| Crystal | Symmetry | Case | Theory | Remark | Specific surface energy [J/m2] |
|---|---|---|---|---|---|
| orthorhombic W3SeS5(1 1 0) | Cmc21 | - | r2SCAN+rVV10 | - | 1.8 |
| cubic NbCuBa2O6(1 1 1) | Fm-3m | - | r2SCAN meta-GGA | may be polar | 1.3 |
| orthorhombic CrAlCaO4(2 0 1) | Pnma | - | r2SCAN meta-GGA | - | 1.9 |
| Nb6Ni16Ge3As4 | R-3m | (01-15) surface, no spin | r2SCAN meta-GGA | - | 1.8 |
| orthorhombic Al2GaSb3(1 3 2) | Pmn21 | - | r2SCAN+rVV10 | - | 0.7 |
| hexagonal Ta2C(10-11) | P63mc | - | r2SCAN meta-GGA | - | 3.1 |
| orthorhombic PdBa2H4(0 1 0) | Pnma | - | r2SCAN+rVV10 | - | 0.6 |
| orthorhombic WLaB4(1 0 0) | Pbam | - | r2SCAN+rVV10 | - | 2.5 |